Calculated properties

Task: estimate the HSE06 hybrid DFT result for glassy 82.4SiO$_2$·17.6Ta$_2$O$_5$ (remark: a learned potential made the glass).
Answer: computed energy gap including band tails 5.30 eV

Q: What does r²SCAN with HSE06's shift give for glassy 35.2Al$_2$O$_3$·43.8SiO$_2$·21.1La$_2$O$_3$ (remark: a learned potential made the glass)?
A: The refractive index n at λ = 633 nm is 1.732.

Q: What does r²SCAN+rVV10 give for glassy 55.2ZrO$_2$·14.9La$_2$O$_3$·16.1SiO$_2$·13.8TiO$_2$ (remark: a learned potential made the glass)?
A: The mass density (ρ) is 5.175 g cm⁻³, the Young's modulus is 107 GPa, the average cation CN is 6.25, the average bond length is 2.189 Å and the E$_{form}$ is -3.58 eV per atom.

Q: What does r2SCAN meta-GGA give for melt-quenched amorphous Co$_{77}$Zr$_{18}$Al$_5$ (remark: a learned potential made the glass)?
A: The mass density (ρ) is 8.071 g cm⁻³, the ⟨CN⟩ is 12.4, the average bond length is 2.642 Å and the E$_{form}$ is -0.0533 eV per atom.

Task: estimate the r²SCAN with HSE06's shift result for amorphous Hf35Zr29Al20Si16 oxide (remark: a learned potential made the glass).
Answer: computed Tauc-plot optical bandgap 5.46 eV and refractive index n at λ = 633 nm 1.973

Q: What does r²SCAN+rVV10 give for glassy Ge$_{50}$As$_{12}$Te$_{38}$ (remark: a learned potential made the glass)?
A: The mass density (ρ) is 5.387 g cm⁻³, the Young's modulus is 35.9 GPa, the ⟨CN⟩ is 3.16, the average bond length is 2.613 Å and the E$_{form}$ is 0.0821 eV per atom.

Q: What does r²SCAN+rVV10 give for amorphous Al72Sc28 oxide (remark: a learned potential made the glass)?
A: The mass density (ρ) is 3.359 g cm⁻³, the Young's modulus is 151 GPa, the average cation CN is 4.99, the average bond length is 1.913 Å and the E$_{form}$ is -3.38 eV per atom.

Q: What does r2SCAN meta-GGA give for glassy As$_{17}$Sb$_7$Se$_{29}$S$_{47}$ (remark: a learned potential made the glass)?
A: The DC dielectric constant is 8.80.

Task: estimate the r²SCAN+rVV10 result for amorphous Si94Al6 oxide (remark: a learned potential made the glass).
Answer: mass density (ρ) 2.229 g cm⁻³, Young's modulus 72.4 GPa, average cation CN 4.00, average bond length 1.627 Å and E$_{form}$ -2.96 eV per atom

Task: estimate the r²SCAN+rVV10 result for glassy 63Ta$_2$O$_5$·31.9GeO$_2$·5Bi$_2$O$_3$ (remark: a learned potential made the glass).
Answer: mass density (ρ) 6.777 g cm⁻³, Young's modulus 74.6 GPa, average cation CN 5.25, average bond length 1.939 Å and E$_{form}$ -2.71 eV per atom

Task: estimate the r2SCAN meta-GGA result for glassy 51.2Ta$_2$O$_5$·42.5ZrO$_2$·6.3La$_2$O$_3$ (remark: a learned potential made the glass).
Answer: DC dielectric constant 21.9

Task: estimate the r²SCAN+rVV10 result for amorphous Zn52Ga36In12 oxide (remark: a learned potential made the glass).
Answer: mass density (ρ) 5.624 g cm⁻³, Young's modulus 102 GPa, average cation CN 4.42, average bond length 1.974 Å and E$_{form}$ -1.76 eV per atom